[HSE06 hybrid DFT] InGa2PAs2 in P3m1: calculated direct band gap = 0.922 eV
[WC] GaYO3 in R-3c: calculated band gap Eg = 4.08 eV